First-principles data

r2SCAN-D4//ωB97X-D3(BJ) run on oxidative addition reaction RhCl(CO) + SiH₂Cl₂ → Rh(SiH₂Cl)Cl₂(CO) in the gas phase (remark: the same calculation in ωB97M-V missed its lab check on transition metals' reaction enthalpies) finished: heat of reaction ΔH at 298 K = -117.2 kJ mol⁻¹
r2SCAN + T-matrix and Boltzmann transport run on 4H-silicon carbide, Si vacancy, 4H polytype, quasi-cubic (k) Si site, charge +2, no free-carrier scattering, 1e20 defects/cm³ (remark: this method missed its lab check on dopants that give free carriers; the defect's scattering is probably a little low; the change in the bonds probably reaches beyond the atoms calculated; rough, as its electronic state depends on the k-points; a lower structure may have been missed; this charge state may not be the stable one; sensitive to a small gap between the defect's levels) finished: lattice thermal conductivity perpendicular to the c axis at room temperature = 149 W m-1 K-1, κ_L ∥ c at room temperature = 134 W m-1 K-1
hybrid DFT (HSE06) run on interstitial H near the interface of nitrided SiO2 on 4H-SiC(11-20), 3.8 Å into the 4H-SiC from interface 2, bonded to 1 C + 1 Si at charge +1, bonded to 3 Si at charge -1 (remark: one site in one model; this method missed its lab check) finished: isotropic HFCC (1H) of the atom with the largest spin population, charge state 0 = 1068.2 MHz
RPBE//r2SCAN+rVV10 run on bare Ge(100)-p(2×2), buckled-dimer reconstruction, reaction HfCl4 → HfCl3* + Cl* (dissociative adsorption), 1.28 nm² cell (remark: r2SCAN+rVV10 missed its lab check on barriers) finished: surface reaction barrier from the adsorbed reactant, E_act = 0.19 eV, TS energy vs. separated reactants = 0.15 eV, E_a,rev = 0.02 eV
RPBE//rev-vdW-DF2 run on dissociation of adsorbed CHNH₂ into CNH₂* and H* on Si-terminated TaSi₂(101̄2) (remark: not checked against measurements; the surface itself rearranges) finished: reaction energy E_rxn, non-interacting separate adsorbates = 0.06 eV
rev-vdW-DF2 run on CH₃CH₂CH₂ on Co/Si-terminated CoSi(100) (remark: this method missed its lab check) finished: formation energy with CH₄(g) and H₂(g) as reference states = 1.18 eV
CCSD(T)//ωB97X-D3(BJ) run on gas-phase dissociative ionization e⁻ + SnHEt2 → SnEt2⁺ + H + 2 e⁻ (remark: not checked against measurements) finished: thermodynamic threshold (T = 0 K) = 9.44 eV
ωB97X-D3(BJ) run on gaseous Cr(acac)⁻, septet, anion of: (acetylacetonato)chromium finished: Cr(center)–O(ligand) distance = 2.193 Å, O-Cr-O bond angle = 83 degrees
ωB97X-D3(BJ) run on gaseous SiMe3(iBu), name: isobutyltrimethylsilane finished: shortest distance from the central silicon atom to a ligand carbon atom = 1.876 Å, longest center-to-ligand Si–C distance = 1.885 Å, C-Si-C bond angle (min.) = 108 degrees, largest carbon–silicon–carbon bond angle = 112 degrees
r2SCAN+rVV10 on rev-vdW-DF2 geometries run on clean alpha-Al₂O₃ (0001), ordered monolayer of the thiol C2H6S (R-SH → RS* + H*, R = ethyl, H* on a surface anion) (remark: not checked against measurements; a small difference, which magnifies errors) finished: ΔE per added molecule (2.56 → 3.41 molecules/nm², ΔE < 0 favorable) = -1.6 eV, ΔE per added molecule (3.41 → 5.11 molecules/nm², ΔE < 0 favorable) = -1.5 eV
r2SCAN molecular dynamics run on Cl-terminated Si₀.₅Ge₀.₅(100)-(2×1) (one Cl per dimer atom), one impact of a neutral 25 eV Ar atom, incident along the normal, on a line that passes 1.58 Å from Cl 1.9 Å above the top and 1.82 Å from Si 2.5 Å below the top, slab at 0 K, depths below the host's highest atom, negative above it (remark: the total energy wasn't well conserved; one trajectory, not a mean) finished: E_k(slab) after 394.2 fs = 8.19 eV, E_k(slab) after 562.2 fs = 7.24 eV
LC-ωPBE-D3(BJ)/SMD//B3LYP-D4 run on HF₂⁻-mediated Si–O bond scission in [SiF₃–OB(OH)₃]⁻ (borosilicate glass cluster model) in water, 3 further explicit waters, etchant at 1 mol/L, associative path (remark: this method missed its lab check; the change with temperature is unreliable; continuum solvation is poor at so high a charge) finished: lg(k/s⁻¹) per bond from Eyring theory at 80 °C and c(etchant) = 1 mol/L = 5.1
HISS run on α-quartz silica (space group #154), iron in an interstitial position, net spin 3 μB at charge +1 and 4 μB at charge 0, in a metastable form at charge +1 finished: configuration-coordinate difference ΔQ between the q = +1 and q = 0 equilibrium geometries = 14.44 amu^½ Å, largest atom displacement on changing charge state, +1/0 = 1.44 Å
DFT (r2SCAN) run on a-InGaZnO₄ model prepared by cooling at 3 K/ps, O atom (bonded to 3 In and 1 Ga; to 3 In without the defect; 3.46 Å from the defect) at an O vacancy (charge 0; the missing O was bonded to 1 In, 1 Ga and 2 Zn; nearest metals In at 1.5 Å, Ga at 1.8 Å, Zn at 2.2 Å, Zn at 2.7 Å and Ga at 3.5 Å) (remark: such values missed their lab check; a learned potential made the glass; includes a lasting rearrangement of the glass) finished: ¹⁷O quadrupole coupling C_Q (eQV_zz/h) = 1.57 MHz, asymmetry η_Q of the quadrupole coupling tensor = 0.40
HSE06 on r2SCAN+rVV10 geometries run on a free-standing (001) film of 7 cation layers cut from rutile (P42/mnm) TiO2, bare (remark: not checked against measurements; the k-mesh can miss a band edge) finished: mean ionization potential (IP) of the top and bottom surfaces = 6.77 eV, E_vac − E_CBM averaged over both faces = 3.42 eV, theoretical band gap E_g (counting any surface states) = 3.35 eV
scalar-relativistic Hartree-Fock run on isolated neutral Na–Ar atom pair, lowest electronic state found, spin-unrestricted (remark: unlike r2SCAN's) finished: net number of unpaired electrons at 0.3 Å = 3
rev-vdW-DF2 run on substitutional defect Cr_Hf in an unsupported 1T-HfS₂ sheet one monolayer thick finished: preferred charge state when the Fermi level lies at the middle of the band gap = -1 e
DLPNO-CCSD(T)/CBS//B3LYP-D4 plus ωB97M-V/SMD solvation run on aqueous cleavage of the B-N bond of B(OH)2-NHB(NH2)2 (a cluster model of boron nitride) by F⁻, 3 further explicit waters, etchant at 1 mol/L, associative path (remark: this method missed its lab check) finished: Gibbs free energy of association of the separated reactants into the reactant complex at 25 °C = 27.3 kJ mol⁻¹, Gibbs free energy of the first transition state (B-F bond formation) relative to the separated reactants at 25 °C = 76.2 kJ mol⁻¹, free energy of intermediate 1 (adduct) at 25 °C with respect to the separated reactants = 51.8 kJ mol⁻¹, relative Gibbs energy of TS2 (hydrogen transfer, 25 °C, separated reactants as zero) = 75.1 kJ mol⁻¹, G_rel of intermediate 2 (adduct, 25 °C, reference: reactants at infinite separation) = 65.4 kJ mol⁻¹, free energy of the H-transfer transition state TS3 relative to the isolated reactants at 25 °C = 76.4 kJ mol⁻¹
one-shot HSE06 on r2SCAN+rVV10 orbitals and geometries run on freestanding ZrO₂ membrane with (110) faces and 6 cation layers, derived from the tetragonal P42/nmc polymorph, indexed on a 3.6 × 3.6 × 5.2 Å cell, with 1 × (O replaced by 2 F) on each face per 26 Å² cell (remark: not checked against measurements; it may have no barrier to the lower form; only metastable; the k-mesh can miss a band edge) finished: electron affinity χ referenced to the bulk CBM on the side with the higher vacuum level = 3.46 eV, electron affinity from the bulk CBM at the surface with the lower vacuum level = 3.41 eV
HSE06-D3(BJ)//r2SCAN+rVV10 run on (101̄0) LaCl₃ surface, reaction La* + 3 Cl* + 3 CH4(g) → La vacancy + La(CH3)3(g) + 3 HCl(g) at a top La atom (originally bonded to 8 Cl), 1.96 nm² cell (remark: r2SCAN+rVV10 missed its lab check on which materials etch) finished: ΔE_rxn per atom removed (overall reaction) = 13.35 eV
transition-state theory on rev-vdW-DF2//r2SCAN+rVV10 run on Mo(110) (clean surface), reaction Ru(EtCp)2 → C14H17Ru* + H* (by C-H scission; Ru(EtCp)2 = bis(ethylcyclopentadienyl)ruthenium) at a full inhibitor layer of acetylacetone (enol) (bound by Hacac → C5H7O2* + ½ H2; 3.3 per nm²), less one molecule per cell,, 1.54 nm² cell, gas at 10 Pa (remark: not checked against measurements; an unconfirmed saddle; with estimated vibrations) finished: k_B T² d ln k/dT for the reaction from the adsorbed state at 250 °C = 1.38 eV, log10 of the rate constant from the adsorbed state in s⁻¹ at 250 °C = -0.4, log10 of the reverse rate constant in s⁻¹ at 250 °C = 1.2, log10 of the probability of reaction per gas-surface collision at 250 °C = -12.7
BEEF-vdW on rescaled rev-vdW-DF2 geometries run on one C atom replacing one Si atom 4.4 Å under the Si-terminated (112) face of WSi₂ in its tetragonal form (remark: the same calculation in rev-vdW-DF2 missed its lab check on pure metals) finished: substitution energy E_subst with CH₄ gas minus 2 H₂ as the C source and solid Si as the Si sink = 4.64 eV
DFT-PBEsol run on Sn-doped antipolar orthorhombic Pbca Hf₀.₅Zr₀.₅O₂ with 12.5% of the cation sites occupied by Sn, stress-free, one quasi-random Hf14Zr14Sn4O64 cell (remark: not checked against measurements) finished: smallest of the three pseudocubic lattice parameters = 5.008 Å, intermediate axis length of the pseudocubic unit cell = 5.061 Å, largest pseudocubic lattice parameter = 5.229 Å
LAK run on Pt₂B (space group #194), r2SCAN structure (remark: the lattice has imaginary phonons at 295 K in one or more functionals) finished: a-axis ρ₀λ figure of merit in the constant-mean-free-path approximation = 8.44 ×10⁻¹⁶ Ω m², resistivity–mean free path product for transport along c, constant-λ approximation = 9.95 ×10⁻¹⁶ Ω m², resistivity-mean free path product ρλ in the constant-λ approximation (from the orientationally averaged conductivity) = 8.89 ×10⁻¹⁶ Ω m²